missing O atom near the interface of amorphous HfO<sub>2</sub> with amorphous Al<sub>2</sub>O<sub>3</sub>, at a depth of 1.9 Å in amorphous HfO<sub>2</sub> from interface 1, 3-fold coordinated by Hf
functional: DFT-HSE06
remark: one site in one model; the glass itself may hold the carrier; the defect moves or rebonds away from this site; a lower structure may be missing; this method missed its lab check; includes rebonding
configuration-coordinate difference ΔQ between the +2 and -2 charge states: 30.4 amu^½ Å

diamond cubic Si [Fd-3m], Zn on Si's site next to interstitial O, net spin 0 μB at charge 0 and 1 μB at charge -1, in a metastable form at charge 0
functional: DFT-HSE06
configuration-coordinate difference ΔQ between the q = 0 and q = -1 equilibrium geometries: 4.14 amu^½ Å
maximum atomic displacement between charge states 0 and -1: 0.32 Å

4H-carborundum, interstitial Ru atom, spin state with total moment 1 μB for defect charge +1 and 0 μB for defect charge 0, metastable form of the defect at charge 0
functional: HISS
remark: one charge is never the lowest (negative U)
configuration-coordinate difference ΔQ between the q = +1 and q = 0 equilibrium geometries: 3.25 amu^½ Å
maximum atomic displacement between charge states +1 and 0: 0.28 Å

beta-trisilicon tetranitride, O substitutional on N paired with an interstitial O atom, on N bonded to 3 Si at 1.74 Å on average, magnetization 1 μB per cell at charge -2 and 0 μB per cell at charge -3
functional: DD-r²SCAN
remark: one charge is never the lowest (negative U)
configuration-coordinate difference ΔQ between the q = -2 and q = -3 equilibrium geometries: 5.74 amu^½ Å
maximum atomic displacement between charge states -2 and -3: 1.07 Å

gallium monophosphide, As substitutional on Ga, total spin moment of 1 μB in the +1 charge state and 0 μB in the 0 charge state
functional: HISS
configuration-coordinate difference ΔQ between the q = +1 and q = 0 equilibrium geometries: 1.35 amu^½ Å
maximum atomic displacement between charge states +1 and 0: 0.09 Å

interstitial oxygen close to the interface of amorphous Al<sub>2</sub>O<sub>3</sub> with the (001) face of In<sub>2</sub>O<sub>3</sub> in the bixbyite structure, 0.0 Å into the amorphous Al2O3 from interface 2, bonded to 2 Al + 1 O at charge +2, bonded to 4 In at charge -2
functional: DFT-HSE06
remark: one site in one model; one charge is only metastable; the defect moves or rebonds away from this site; this method missed its lab check; includes rebonding
configuration-coordinate difference ΔQ between the 0 and -2 charge states: 15.7 amu^½ Å

ferroelectric orthorhombic hafnium(IV) oxide, Zr substitutional on Hf, total spin moment of 0 μB in the 0 charge state and 1 μB in the -1 charge state
functional: DFT-r2SCAN
configuration-coordinate difference ΔQ between the q = 0 and q = -1 equilibrium geometries: 1.98 amu^½ Å
maximum atomic displacement between charge states 0 and -1: 0.18 Å

sinoite (disilicon dinitride oxide), Ni substitutional on Si, total spin moment of 5 μB in the +1 charge state and 4 μB in the 0 charge state
functional: DFT-HSE06
remark: the spin is unsure
configuration-coordinate difference ΔQ between the q = +1 and q = 0 equilibrium geometries: 1.40 amu^½ Å
maximum atomic displacement between charge states +1 and 0: 0.11 Å